DFT results

Formula; System; Functional; Remark; Result
the gas-phase reaction CH3CH2OH + cyclo[OSiH2OSiH2OSiH2] → CH3CH2OSiH2OSiH2OSiH2OH; "second reactant: a molecular model of a siloxane ring of three Si; surface modeled: silica"; transition-state theory with Eckart tunneling on CCSD(T)//ωB97X-D3(BJ); not checked against measurements; "base-10 logarithm of the limiting high-pressure rate constant k∞ in cm³ molecule⁻¹ s⁻¹ at 100 °C -27.1; base-10 logarithm of the limiting high-pressure rate constant k∞ in cm³ molecule⁻¹ s⁻¹ at 200 °C -24.4; base-10 logarithm of the limiting high-pressure rate constant k∞ in cm³ molecule⁻¹ s⁻¹ at 300 °C -22.7; base-10 logarithm of the limiting high-pressure rate constant k∞ in cm³ molecule⁻¹ s⁻¹ at 400 °C -21.4"
gas-phase reaction Si(CH3)2(N(CH3)2)2 + SiH(NH2)3 → SiH(CH3)2(N(CH3)2) + Si(NH2)3(N(CH3)2); "second reactant: a molecular model of a hydride on nitride; surface modeled: silicon nitride"; transition-state theory with Eckart tunneling on ωB97M-V//ωB97X-D3(BJ); not checked against measurements; "base-10 logarithm of the limiting high-pressure rate constant k∞ in cm³ molecule⁻¹ s⁻¹ at 100 °C -30.1; base-10 logarithm of the limiting high-pressure rate constant k∞ in cm³ molecule⁻¹ s⁻¹ at 200 °C -27.4; base-10 logarithm of the limiting high-pressure rate constant k∞ in cm³ molecule⁻¹ s⁻¹ at 300 °C -25.5; base-10 logarithm of the limiting high-pressure rate constant k∞ in cm³ molecule⁻¹ s⁻¹ at 400 °C -24.2"
gas-phase ligand exchange Al(CH3CH(CH3)O)(CH3)2 + Si2H6 → AlH(CH3)2 + CH3CH(CH3)OSiH2SiH3; -; transition-state theory with Eckart tunneling on PW6B95-D3(BJ)//ωB97X-D3(BJ); "not checked against measurements; overstated, as the saddle lies below the reactants"; "base-10 logarithm of the limiting high-pressure rate constant k∞ in cm³ molecule⁻¹ s⁻¹ at 100 °C -18.0; base-10 logarithm of the limiting high-pressure rate constant k∞ in cm³ molecule⁻¹ s⁻¹ at 200 °C -16.3; base-10 logarithm of the limiting high-pressure rate constant k∞ in cm³ molecule⁻¹ s⁻¹ at 300 °C -15.8; base-10 logarithm of the limiting high-pressure rate constant k∞ in cm³ molecule⁻¹ s⁻¹ at 400 °C -15.7"
vapor-phase NH3 addition to MoO2Br2 producing Mo(NH2O)(OH)Br2; -; transition-state theory with Eckart tunneling on CCSD(T)//ωB97X-D3(BJ); "not checked against measurements; part of the path wasn't followed, so the barrier may be higher; needs a change of spin, so may be far slower; may be far slower at low pressure; its basis overbinds saddles with such heavy atoms, so the barrier is probably too low"; "log10 of the high-pressure-limit rate constant (cm³ molecule⁻¹ s⁻¹) for the triplet pathway at 100 °C -58.7; log10 of the high-pressure-limit rate constant (cm³ molecule⁻¹ s⁻¹) for the triplet pathway at 200 °C -49.1; log10 of the high-pressure-limit rate constant (cm³ molecule⁻¹ s⁻¹) for the triplet pathway at 300 °C -42.9; log10 of the high-pressure-limit rate constant (cm³ molecule⁻¹ s⁻¹) for the triplet pathway at 400 °C -38.5"
the gas-phase reaction HN(CH3)2 + Si(OH)3(Si(OH)3) → SiH(OH)3 + Si(OH)3(N(CH3)2); "second reactant: a molecular model of an oxygen vacancy, which is an Si-Si bond; surface modeled: silica"; transition-state theory with Eckart tunneling on PW6B95-D3(BJ)//ωB97X-D3(BJ); not checked against measurements; "base-10 logarithm of the limiting high-pressure rate constant k∞ in cm³ molecule⁻¹ s⁻¹ at 100 °C -24.5; base-10 logarithm of the limiting high-pressure rate constant k∞ in cm³ molecule⁻¹ s⁻¹ at 200 °C -22.7; base-10 logarithm of the limiting high-pressure rate constant k∞ in cm³ molecule⁻¹ s⁻¹ at 300 °C -21.5; base-10 logarithm of the limiting high-pressure rate constant k∞ in cm³ molecule⁻¹ s⁻¹ at 400 °C -20.7"
gas-phase reaction WCl5 + SiH(OSiH3)3 → WHCl4 + SiCl(OSiH3)3; "second reactant: a molecular model of a hydride; surface modeled: silica"; transition-state theory with Eckart tunneling on ωB97M-V//ωB97X-D3(BJ); "not checked against measurements; strong spin-orbit coupling is left out"; "base-10 logarithm of the limiting high-pressure rate constant k∞ in cm³ molecule⁻¹ s⁻¹ at 100 °C -21.7; base-10 logarithm of the limiting high-pressure rate constant k∞ in cm³ molecule⁻¹ s⁻¹ at 200 °C -20.5; base-10 logarithm of the limiting high-pressure rate constant k∞ in cm³ molecule⁻¹ s⁻¹ at 300 °C -19.6; base-10 logarithm of the limiting high-pressure rate constant k∞ in cm³ molecule⁻¹ s⁻¹ at 400 °C -19.0"
gas-phase formation of WO(NH2NH)F3 and HF from WOF4 and N2H4 by protonolysis; -; transition-state theory with Eckart tunneling on ωB97M-V//ωB97X-D3(BJ); this method missed its lab check on rates; "base-10 logarithm of the limiting high-pressure rate constant k∞ in cm³ molecule⁻¹ s⁻¹ at 100 °C -16.2; base-10 logarithm of the limiting high-pressure rate constant k∞ in cm³ molecule⁻¹ s⁻¹ at 200 °C -15.9; base-10 logarithm of the limiting high-pressure rate constant k∞ in cm³ molecule⁻¹ s⁻¹ at 300 °C -15.6; base-10 logarithm of the limiting high-pressure rate constant k∞ in cm³ molecule⁻¹ s⁻¹ at 400 °C -15.4"
gas-phase protolysis Ru(EtCp)(dmpd) + HCl → Ru(EtCp)Cl + Hdmpd; Hdmpd: 2,4-dimethyl-1,3-pentadiene, dmpd: 2,4-dimethylpentadienyl; transition-state theory with Eckart tunneling on PBE0-D3(BJ)//ωB97X-D3(BJ); the same calculation in ωB97M-V missed its lab check on rates; "base-10 logarithm of the limiting high-pressure rate constant k∞ in cm³ molecule⁻¹ s⁻¹ at 100 °C -20.8; base-10 logarithm of the limiting high-pressure rate constant k∞ in cm³ molecule⁻¹ s⁻¹ at 200 °C -19.1; base-10 logarithm of the limiting high-pressure rate constant k∞ in cm³ molecule⁻¹ s⁻¹ at 300 °C -18.1; base-10 logarithm of the limiting high-pressure rate constant k∞ in cm³ molecule⁻¹ s⁻¹ at 400 °C -17.4"
homogeneous gas reaction TiCl4 + SiCl3 → TiCl3 + SiCl4 (abstraction route); -; transition-state theory with Eckart tunneling on CCSD(T)//ωB97X-D3(BJ); "not checked against measurements; overstated, as the saddle lies below the reactants; its basis overbinds saddles with such heavy atoms, so the barrier is probably too low"; "base-10 logarithm of the limiting high-pressure rate constant k∞ in cm³ molecule⁻¹ s⁻¹ at 100 °C -16.1; base-10 logarithm of the limiting high-pressure rate constant k∞ in cm³ molecule⁻¹ s⁻¹ at 200 °C -15.9; base-10 logarithm of the limiting high-pressure rate constant k∞ in cm³ molecule⁻¹ s⁻¹ at 300 °C -15.8; base-10 logarithm of the limiting high-pressure rate constant k∞ in cm³ molecule⁻¹ s⁻¹ at 400 °C -15.7"
Al(CH3)2Cl + SiH2Cl2 → Al(SiHCl2)(CH3)Cl + CH4 (silylation, gas phase); -; transition-state theory with Eckart tunneling on ωB97M-V//ωB97X-D3(BJ); not checked against measurements; "base-10 logarithm of the limiting high-pressure rate constant k∞ in cm³ molecule⁻¹ s⁻¹ at 100 °C -35.1; base-10 logarithm of the limiting high-pressure rate constant k∞ in cm³ molecule⁻¹ s⁻¹ at 200 °C -30.9; base-10 logarithm of the limiting high-pressure rate constant k∞ in cm³ molecule⁻¹ s⁻¹ at 300 °C -28.0; base-10 logarithm of the limiting high-pressure rate constant k∞ in cm³ molecule⁻¹ s⁻¹ at 400 °C -26.0"
BCl3 + SiHCl3 → BCl2SiCl3 + HCl (silylation, gas phase); -; transition-state theory with Eckart tunneling on CCSD(T)//ωB97X-D3(BJ); not checked against measurements; "base-10 logarithm of the limiting high-pressure rate constant k∞ in cm³ molecule⁻¹ s⁻¹ at 100 °C -42.1; base-10 logarithm of the limiting high-pressure rate constant k∞ in cm³ molecule⁻¹ s⁻¹ at 200 °C -36.2; base-10 logarithm of the limiting high-pressure rate constant k∞ in cm³ molecule⁻¹ s⁻¹ at 300 °C -32.4; base-10 logarithm of the limiting high-pressure rate constant k∞ in cm³ molecule⁻¹ s⁻¹ at 400 °C -29.7"
homogeneous gas reaction SiBr4 + SiH2 → SiH2BrSiBr3 (bond insertion); -; transition-state theory with Eckart tunneling on ωB97M-V//ωB97X-D3(BJ); "this method missed its lab check on rates; overstated, as the saddle lies below the reactants; may be far slower at low pressure"; "base-10 logarithm of the limiting high-pressure rate constant k∞ in cm³ molecule⁻¹ s⁻¹ at 100 °C -12.2; base-10 logarithm of the limiting high-pressure rate constant k∞ in cm³ molecule⁻¹ s⁻¹ at 200 °C -12.5; base-10 logarithm of the limiting high-pressure rate constant k∞ in cm³ molecule⁻¹ s⁻¹ at 300 °C -12.6; base-10 logarithm of the limiting high-pressure rate constant k∞ in cm³ molecule⁻¹ s⁻¹ at 400 °C -12.7"
gas-phase ligand-exchange reaction RuOF4 + Al(CH3)3 → RuO(CH3)F3 + Al(CH3)2F; -; transition-state theory with Eckart tunneling on PW6B95-D3(BJ)//ωB97X-D3(BJ) (ωB97X-V for some structures); "not checked against measurements; overstated, as the saddle lies below the reactants"; "base-10 logarithm of the limiting high-pressure rate constant k∞ in cm³ molecule⁻¹ s⁻¹ at 100 °C -10.3; base-10 logarithm of the limiting high-pressure rate constant k∞ in cm³ molecule⁻¹ s⁻¹ at 200 °C -11.1; base-10 logarithm of the limiting high-pressure rate constant k∞ in cm³ molecule⁻¹ s⁻¹ at 300 °C -11.7; base-10 logarithm of the limiting high-pressure rate constant k∞ in cm³ molecule⁻¹ s⁻¹ at 400 °C -12.0"
gas-phase reaction HfCp2Cl2 + Si(OH)3(Si(OH)3) → Hf(Si(OH)3)Cp2Cl + SiCl(OH)3; "second reactant: a molecular model of an oxygen vacancy, which is an Si-Si bond; surface modeled: silica"; transition-state theory with Eckart tunneling on ωB97M-V//ωB97X-D3(BJ); "not checked against measurements; another of the model's groups binds in the highest saddle, which may lie too low"; "base-10 logarithm of the limiting high-pressure rate constant k∞ in cm³ molecule⁻¹ s⁻¹ at 100 °C -31.7; base-10 logarithm of the limiting high-pressure rate constant k∞ in cm³ molecule⁻¹ s⁻¹ at 200 °C -28.8; base-10 logarithm of the limiting high-pressure rate constant k∞ in cm³ molecule⁻¹ s⁻¹ at 300 °C -26.9; base-10 logarithm of the limiting high-pressure rate constant k∞ in cm³ molecule⁻¹ s⁻¹ at 400 °C -25.5"
gas-phase ligand-exchange reaction GeCl4 + AlH3 → GeHCl3 + AlH2Cl; -; transition-state theory with Eckart tunneling on CCSD(T)//ωB97X-D3(BJ); "not checked against measurements; part of the path wasn't followed, so the barrier may be higher; overstated, as the saddle lies below the reactants; its basis overbinds saddles with such heavy atoms, so the barrier is probably too low"; "base-10 logarithm of the limiting high-pressure rate constant k∞ in cm³ molecule⁻¹ s⁻¹ at 100 °C -12.9; base-10 logarithm of the limiting high-pressure rate constant k∞ in cm³ molecule⁻¹ s⁻¹ at 200 °C -13.0; base-10 logarithm of the limiting high-pressure rate constant k∞ in cm³ molecule⁻¹ s⁻¹ at 300 °C -12.9; base-10 logarithm of the limiting high-pressure rate constant k∞ in cm³ molecule⁻¹ s⁻¹ at 400 °C -12.9"
gas-phase reaction MoOF4 + SiH3OH → Mo(OSiH3)(OH)F4; "second reactant: a molecular model of a lone silanol, in its smallest model; surface modeled: silica"; transition-state theory with Eckart tunneling on PBE0-D3(BJ)//ωB97X-D3(BJ) (ωB97X-V for some structures); not checked against measurements; "base-10 logarithm of the limiting high-pressure rate constant k∞ in cm³ molecule⁻¹ s⁻¹ at 100 °C -26.2; base-10 logarithm of the limiting high-pressure rate constant k∞ in cm³ molecule⁻¹ s⁻¹ at 200 °C -23.9; base-10 logarithm of the limiting high-pressure rate constant k∞ in cm³ molecule⁻¹ s⁻¹ at 300 °C -22.3; base-10 logarithm of the limiting high-pressure rate constant k∞ in cm³ molecule⁻¹ s⁻¹ at 400 °C -21.2"
ligand-exchange reaction Si(CH3)3(N(CH3)2) + AlCl3 → SiCl(CH3)2(N(CH3)2) + Al(CH3)Cl2 in the gas phase; -; transition-state theory with Eckart tunneling on ωB97M-V//ωB97X-D3(BJ); "not checked against measurements; the pair may be trapped as a complex"; "base-10 logarithm of the limiting high-pressure rate constant k∞ in cm³ molecule⁻¹ s⁻¹ at 100 °C -23.4; base-10 logarithm of the limiting high-pressure rate constant k∞ in cm³ molecule⁻¹ s⁻¹ at 200 °C -21.7; base-10 logarithm of the limiting high-pressure rate constant k∞ in cm³ molecule⁻¹ s⁻¹ at 300 °C -20.6; base-10 logarithm of the limiting high-pressure rate constant k∞ in cm³ molecule⁻¹ s⁻¹ at 400 °C -19.8"
homogeneous gas reaction SnCl4 + SiH3 → SnCl3 + SiH3Cl (abstraction route); -; transition-state theory with Eckart tunneling on r2SCAN-D4//ωB97X-D3(BJ); overstated, as the saddle lies below the reactants; "base-10 logarithm of the limiting high-pressure rate constant k∞ in cm³ molecule⁻¹ s⁻¹ at 100 °C -12.9; base-10 logarithm of the limiting high-pressure rate constant k∞ in cm³ molecule⁻¹ s⁻¹ at 200 °C -12.9; base-10 logarithm of the limiting high-pressure rate constant k∞ in cm³ molecule⁻¹ s⁻¹ at 300 °C -12.9; base-10 logarithm of the limiting high-pressure rate constant k∞ in cm³ molecule⁻¹ s⁻¹ at 400 °C -12.8"
gas-phase reaction H2O + cyclo[NHSiH2NHSiH2] → NH2SiH2NHSiH2OH; "second reactant: a molecular model of a silazane ring of two Si; surface modeled: silicon nitride"; transition-state theory with Eckart tunneling on PW6B95-D3(BJ)//ωB97X-D3(BJ); "not checked against measurements; a structure keeps a stray imaginary mode"; "base-10 logarithm of the limiting high-pressure rate constant k∞ in cm³ molecule⁻¹ s⁻¹ at 100 °C -21.6; base-10 logarithm of the limiting high-pressure rate constant k∞ in cm³ molecule⁻¹ s⁻¹ at 200 °C -19.9; base-10 logarithm of the limiting high-pressure rate constant k∞ in cm³ molecule⁻¹ s⁻¹ at 300 °C -18.8; base-10 logarithm of the limiting high-pressure rate constant k∞ in cm³ molecule⁻¹ s⁻¹ at 400 °C -17.9"
the gas-phase silylation ZnCl2 + Si2H6 → Zn(SiH3)Cl + SiH3Cl; -; transition-state theory with Eckart tunneling on CCSD(T)//ωB97X-D3(BJ); "not checked against measurements; its basis overbinds saddles with such heavy atoms, so the barrier is probably too low"; "base-10 logarithm of the limiting high-pressure rate constant k∞ in cm³ molecule⁻¹ s⁻¹ at 100 °C -30.9; base-10 logarithm of the limiting high-pressure rate constant k∞ in cm³ molecule⁻¹ s⁻¹ at 200 °C -27.2; base-10 logarithm of the limiting high-pressure rate constant k∞ in cm³ molecule⁻¹ s⁻¹ at 300 °C -24.7; base-10 logarithm of the limiting high-pressure rate constant k∞ in cm³ molecule⁻¹ s⁻¹ at 400 °C -22.9"
Zn(CH3)2 + SiH4 → Zn(SiH3)(CH3) + CH4 (silylation, gas phase); -; transition-state theory with Eckart tunneling on r2SCAN-D4//ωB97X-D3(BJ); not checked against measurements; "base-10 logarithm of the limiting high-pressure rate constant k∞ in cm³ molecule⁻¹ s⁻¹ at 100 °C -32.8; base-10 logarithm of the limiting high-pressure rate constant k∞ in cm³ molecule⁻¹ s⁻¹ at 200 °C -28.5; base-10 logarithm of the limiting high-pressure rate constant k∞ in cm³ molecule⁻¹ s⁻¹ at 300 °C -25.6; base-10 logarithm of the limiting high-pressure rate constant k∞ in cm³ molecule⁻¹ s⁻¹ at 400 °C -23.5"
gas-phase reaction Si(CH3)2(N(CH3)2)2 + Si(NH2)4 → Si(CH3)2(NH2)(N(CH3)2) + Si(NH2)3(N(CH3)2); "second reactant: a molecular model of an amino group; surface modeled: silicon nitride"; transition-state theory with Eckart tunneling on PBE0-D3(BJ)//ωB97X-D3(BJ); "not checked against measurements; one step's saddle wasn't found in DFT"; "base-10 logarithm of the limiting high-pressure rate constant k∞ in cm³ molecule⁻¹ s⁻¹ at 100 °C -33.7; base-10 logarithm of the limiting high-pressure rate constant k∞ in cm³ molecule⁻¹ s⁻¹ at 200 °C -30.1; base-10 logarithm of the limiting high-pressure rate constant k∞ in cm³ molecule⁻¹ s⁻¹ at 300 °C -27.7; base-10 logarithm of the limiting high-pressure rate constant k∞ in cm³ molecule⁻¹ s⁻¹ at 400 °C -26.0"
protolytic cleavage of a ligand from TiBr4 by HN(CH3)2 yielding Ti(N(CH3)2)Br3 and HBr in the gas phase; -; transition-state theory with Eckart tunneling on ωB97M-V//ωB97X-D3(BJ); this method missed its lab check on rates; "base-10 logarithm of the limiting high-pressure rate constant k∞ in cm³ molecule⁻¹ s⁻¹ at 100 °C -19.8; base-10 logarithm of the limiting high-pressure rate constant k∞ in cm³ molecule⁻¹ s⁻¹ at 200 °C -18.6; base-10 logarithm of the limiting high-pressure rate constant k∞ in cm³ molecule⁻¹ s⁻¹ at 300 °C -17.7; base-10 logarithm of the limiting high-pressure rate constant k∞ in cm³ molecule⁻¹ s⁻¹ at 400 °C -17.1"
the gas-phase oxidative addition Ru(C2H5)Cp(CO) + CH3OH → RuH(C2H5)(CH3O)Cp(CO); -; transition-state theory with Eckart tunneling on ωB97M-V//ωB97X-D3(BJ); "this method missed its lab check on rates; may be far slower at low pressure"; "base-10 logarithm of the limiting high-pressure rate constant k∞ in cm³ molecule⁻¹ s⁻¹ at 100 °C -28.4; base-10 logarithm of the limiting high-pressure rate constant k∞ in cm³ molecule⁻¹ s⁻¹ at 200 °C -25.5; base-10 logarithm of the limiting high-pressure rate constant k∞ in cm³ molecule⁻¹ s⁻¹ at 300 °C -23.6; base-10 logarithm of the limiting high-pressure rate constant k∞ in cm³ molecule⁻¹ s⁻¹ at 400 °C -22.2"
formation of Nb((CH3)3CNH)(N(CH3)2)3(NH2) from Nb((CH3)3CN)(N(CH3)2)3 and NH3 in the gas phase; -; transition-state theory with Eckart tunneling on r2SCAN-D4//ωB97X-D3(BJ); "not checked against measurements; may be far slower at low pressure"; "base-10 logarithm of the limiting high-pressure rate constant k∞ in cm³ molecule⁻¹ s⁻¹ at 100 °C -21.6; base-10 logarithm of the limiting high-pressure rate constant k∞ in cm³ molecule⁻¹ s⁻¹ at 200 °C -20.0; base-10 logarithm of the limiting high-pressure rate constant k∞ in cm³ molecule⁻¹ s⁻¹ at 300 °C -18.8; base-10 logarithm of the limiting high-pressure rate constant k∞ in cm³ molecule⁻¹ s⁻¹ at 400 °C -17.9"
gas-phase ligand exchange Ru(EtCp)(dmpd) + Al(CH3)3 → Ru(EtCp)(CH3) + Al(dmpd)(CH3)2; dmpd: 2,4-dimethylpentadienyl; transition-state theory with Eckart tunneling on PBE0-D3(BJ)//ωB97X-D3(BJ); "not checked against measurements; in ωB97M-V at 300 °C it's limited by the products' separation, so only an upper bound"; "base-10 logarithm of the limiting high-pressure rate constant k∞ in cm³ molecule⁻¹ s⁻¹ at 100 °C -44.5; base-10 logarithm of the limiting high-pressure rate constant k∞ in cm³ molecule⁻¹ s⁻¹ at 200 °C -36.5; base-10 logarithm of the limiting high-pressure rate constant k∞ in cm³ molecule⁻¹ s⁻¹ at 300 °C -31.3; base-10 logarithm of the limiting high-pressure rate constant k∞ in cm³ molecule⁻¹ s⁻¹ at 400 °C -27.6"
gas-phase abstraction Mo(PhEt)2 + H → Mo(cyclo[C(CHCH3)CHCHCHCHCH])(PhEt) + H2; PhEt: ethylbenzene; transition-state theory with Eckart tunneling on r2SCAN-D4//ωB97X-D3(BJ); not checked against measurements; "base-10 logarithm of the limiting high-pressure rate constant k∞ in cm³ molecule⁻¹ s⁻¹ at 100 °C -9.8; base-10 logarithm of the limiting high-pressure rate constant k∞ in cm³ molecule⁻¹ s⁻¹ at 200 °C -9.8; base-10 logarithm of the limiting high-pressure rate constant k∞ in cm³ molecule⁻¹ s⁻¹ at 300 °C -9.9; base-10 logarithm of the limiting high-pressure rate constant k∞ in cm³ molecule⁻¹ s⁻¹ at 400 °C -9.8"
the gas-phase abstraction SiH2I2 + H → SiH2I + HI; -; transition-state theory with Eckart tunneling on CCSD(T)//ωB97X-D3(BJ); "this method's rates of abstraction were about tenfold off measurements; its basis overbinds saddles with such heavy atoms, so the barrier is probably too low"; "base-10 logarithm of the limiting high-pressure rate constant k∞ in cm³ molecule⁻¹ s⁻¹ at 100 °C -13.1; base-10 logarithm of the limiting high-pressure rate constant k∞ in cm³ molecule⁻¹ s⁻¹ at 200 °C -12.5; base-10 logarithm of the limiting high-pressure rate constant k∞ in cm³ molecule⁻¹ s⁻¹ at 300 °C -12.0; base-10 logarithm of the limiting high-pressure rate constant k∞ in cm³ molecule⁻¹ s⁻¹ at 400 °C -11.7"
the gas-phase oxidative addition MoI4 + SiH4 → MoH(SiH3)I4; -; transition-state theory with Eckart tunneling on PBE0-D3(BJ)//ωB97X-D3(BJ); "the same calculation in ωB97M-V missed its lab check on rates; part of the path wasn't followed, so the barrier may be higher; needs a change of spin, so may be far slower; may be far slower at low pressure; a path in another spin may be far faster"; "decadic logarithm of the infinite-pressure rate coefficient in cm³ s⁻¹ molecule⁻¹ for the singlet route at 100 °C -33.5; decadic logarithm of the infinite-pressure rate coefficient in cm³ s⁻¹ molecule⁻¹ for the singlet route at 200 °C -29.2; decadic logarithm of the infinite-pressure rate coefficient in cm³ s⁻¹ molecule⁻¹ for the singlet route at 300 °C -26.3; decadic logarithm of the infinite-pressure rate coefficient in cm³ s⁻¹ molecule⁻¹ for the singlet route at 400 °C -24.2"
gas-phase reaction HCl + Si(CH3)(OSiH3)3 → CH4 + SiCl(OSiH3)3; "second reactant: a molecular model of a methyl; surface modeled: a low-k organosilicate"; transition-state theory with Eckart tunneling on ωB97M-V//ωB97X-D3(BJ); not checked against measurements; "base-10 logarithm of the limiting high-pressure rate constant k∞ in cm³ molecule⁻¹ s⁻¹ at 100 °C -36.2; base-10 logarithm of the limiting high-pressure rate constant k∞ in cm³ molecule⁻¹ s⁻¹ at 200 °C -31.4; base-10 logarithm of the limiting high-pressure rate constant k∞ in cm³ molecule⁻¹ s⁻¹ at 300 °C -28.3; base-10 logarithm of the limiting high-pressure rate constant k∞ in cm³ molecule⁻¹ s⁻¹ at 400 °C -26.0"
the gas-phase addition MoO2Cl2 + NH3 → Mo(NH2O)(OH)Cl2; -; transition-state theory with Eckart tunneling on PBE0-D3(BJ)//ωB97X-D3(BJ); "not checked against measurements; spin-contaminated; part of the path wasn't followed, so the barrier may be higher; needs a change of spin, so may be far slower; may be far slower at low pressure"; "decadic logarithm of the infinite-pressure rate coefficient in cm³ s⁻¹ molecule⁻¹ for the singlet route at 100 °C -54.9; decadic logarithm of the infinite-pressure rate coefficient in cm³ s⁻¹ molecule⁻¹ for the singlet route at 200 °C -46.2; decadic logarithm of the infinite-pressure rate coefficient in cm³ s⁻¹ molecule⁻¹ for the singlet route at 300 °C -40.5; decadic logarithm of the infinite-pressure rate coefficient in cm³ s⁻¹ molecule⁻¹ for the singlet route at 400 °C -36.5"
gas-phase reaction CH3C(O)OH + cyclo[OSiH2OSiH2OSiH2] → CH3C(O)OSiH2OSiH2OSiH2OH; "second reactant: a molecular model of a siloxane ring of three Si; surface modeled: silica"; transition-state theory with Eckart tunneling on PW6B95-D3(BJ)//ωB97X-D3(BJ); not checked against measurements; "base-10 logarithm of the limiting high-pressure rate constant k∞ in cm³ molecule⁻¹ s⁻¹ at 100 °C -22.9; base-10 logarithm of the limiting high-pressure rate constant k∞ in cm³ molecule⁻¹ s⁻¹ at 200 °C -21.2; base-10 logarithm of the limiting high-pressure rate constant k∞ in cm³ molecule⁻¹ s⁻¹ at 300 °C -20.0; base-10 logarithm of the limiting high-pressure rate constant k∞ in cm³ molecule⁻¹ s⁻¹ at 400 °C -19.2"